compound & case & method & remark & result \\
\hline
single Ru atom on suspended single-layer 1T-SnS$_{2}$ with one V_S in the top face & at the minimum-energy position & r2SCAN+rVV10 & a lower state that displaces an atom of the sheet isn't counted & height above the sheet's mid-plane -0.93 Å; Bader charge of Ru 0.21 e; Hirshfeld moment of Ru 0.94 μB; net spin moment 2 μB \\
one Cd atom on free-standing monolayer GaS with one S vacancy in the upper face & where it lands from above & r2SCAN+rVV10 & this method missed its lab check & height above the sheet's mid-plane 4.63 Å \\
Zr adatom on a free-standing 1H-MoTe$_{2}$ monolayer containing a single top-layer Te vacancy & TS for passing through the sheet & r2SCAN+rVV10 & - & height above the sheet's mid-plane -3.39 Å; Bader charge of Zr 1.05 e; Hirshfeld moment of Zr 1.72 μB; net spin moment 0.0 μB; shortest Zr-Te distance 2.78 Å; shortest Zr-Mo distance 3.27 Å \\
single O atom on free-standing 1L h-BN with a 21.8° 5–7 tilt grain boundary and B–B bonds & arriving from the upper side, at its landing site on the relaxed, face-asymmetric defect & r2SCAN+rVV10 & - & height above the sheet's mid-plane 1.24 Å; Bader charge of O -1.61 e; magnetic moment in the PAW sphere of O 0.00 μB; shortest distance from the guest O to the sheet's B 1.38 Å; largest displacement of an atom of the sheet 0.52 Å; net spin moment 0.00 μB \\
Re adatom on a free-standing 1H-MoSe$_{2}$ monolayer containing a single top-layer Se vacancy & adsorbed from above & r2SCAN+rVV10 & this method missed its lab check & height above the sheet's mid-plane 1.75 Å \\
isolated Cr adatom on free-standing 1H-phase monolayer MoS$_{2}$ with one S vacancy in the top surface, strained biaxially by +4% (tensile) & TS for passing through the sheet & r2SCAN+rVV10 & the top is a crossing of two electronic states & height above the sheet's mid-plane -0.62 Å; Bader charge of Cr 0.81 e; Hirshfeld moment of Cr 2.03 μB; net spin moment 0.0 μB; shortest Cr-S distance 2.19 Å; shortest Cr-Mo distance 2.28 Å \\
one Cl atom on free-standing monolayer 1H-WS2 with one S vacancy in the upper face & where it lands from below & r2SCAN+rVV10 & - & height above the sheet's mid-plane -4.04 Å; Bader charge of Cl -0.36 e; magnetic moment in the PAW sphere of Cl 0.39 μB; shortest distance from the guest Cl to the sheet's S 2.47 Å; largest displacement of an atom of the sheet 0.09 Å; net spin moment 1 μB \\
one He atom on free-standing monolayer 1H-MoSe2 with one Se vacancy in the upper face & at the transition state for passing through & r2SCAN+rVV10 & - & height above the sheet's mid-plane -0.90 Å; lateral distance from the defect's centre 1.78 Å; Bader charge of He -0.11 e; shortest distance from the guest He to the sheet's Mo 1.85 Å; widening of the opening (mean in-plane move of the nearest atoms away from the guest) 0.10 Å; largest displacement of an atom of the sheet 0.33 Å \\
single Cd atom on freestanding GaSe monolayer with one Se vacancy in the top Se layer & adsorbed from above & r2SCAN+rVV10 & this method missed its lab check & height above the sheet's mid-plane 4.61 Å \\
one Ta atom on free-standing monolayer 1H-MoTe2 with O in place of one Te of the upper face & at its deepest site & r2SCAN+rVV10 & - & height above the sheet's mid-plane 0.02 Å; Bader charge of Ta 1.44 e; Hirshfeld moment of Ta 0.12 μB; net spin moment 1 μB; shortest Ta-O distance 2.01 Å; shortest Ta-Mo distance 2.60 Å \\
single Pb atom on suspended single-layer 1T-ZrS$_{2}$ with one V_S in the top face & TS for passing through the sheet & r2SCAN+rVV10 & - & height above the sheet's mid-plane -2.11 Å; Bader charge of Pb 0.47 e; Hirshfeld moment of Pb 0.00 μB; net spin moment 2 μB; shortest Pb-S distance 2.74 Å; shortest Pb-Zr distance 3.18 Å \\
one Sn atom on free-standing monolayer 1H-MoTe2 with one Te vacancy in the upper face & at the transition state for passing through & r2SCAN+rVV10 & - & height above the sheet's mid-plane -2.05 Å; Bader charge of Sn 0.39 e; Hirshfeld moment of Sn 0.00 μB; net spin moment 0.0 μB; shortest Sn-Te distance 2.66 Å; shortest Sn-Mo distance 2.69 Å \\